Within PBEsol, RhZnAl4 (I41/amd) is found to have an E_form of -0.36 eV/atom. TiV2 (I4/mmm) was studied in WC, where its calculated bandgap energy equals 0.00 eV. Within HSE06, WO3 (tungsten trioxide) (Pm-3m) (+3.6% biaxial strain in the (111) plane, other dimensions held) is found to have a min. optical phonon freq. at Γ (imag. as negative) of -455.8 cm^-1. Within rVV10, ScHBr2 (P63/mmc) is found to have an E_form of -1.55 eV/atom. Ag2AuSn2 (P3m1) was studied in r2SCAN+SOC, where its E_form equals 0.06 eV/atom. FeMn3B2 (Fmm2) (+2% biaxial strain in the (001) plane, other dimensions held) was studied in HSE12s, where its calculated bandgap energy equals 0.00 eV. TiPtAg (I4mm) was studied in BLYP, where its density of states within about 0.2 eV of the Fermi energy equals 0.555 states/eV per atom and its Fermi velocity averaged over the Fermi surface equals 3.401 10⁵ m/s. Within HSEsol, CuAgIn4 (P4/mmm) is found to have a density of states within about 0.2 eV of the Fermi energy of 0.292 states/eV per atom.